Simulation summary

When the reaction OH* + HexSH → C6H13S* + H2O (HexSH = hexanethiol) on methyl-terminated amorphous SiO2 with residual OH (2.8 Si-CH3 and 1.4 OH per nm²), a model of SiOCH (1.45 nm² surface unit cell, gas-phase pressure of 10 Pa) is calculated with transition-state theory on HSE06-D3(BJ)//r2SCAN+rVV10 (remark: r2SCAN+rVV10 missed its lab check on sticking probabilities; one patch of a glass that a learned potential made; the slab may have a lower form), the Arrhenius activation energy of the surface reaction starting from the adsorbed state at 250 °C is 1.70 eV, the log10(k/s⁻¹) from the adsorbed state at 250 °C is -4.5, the log10 of the backward rate constant (s⁻¹) at 250 °C is 2.3 and the log10 of the reaction probability at 250 °C is -13.8.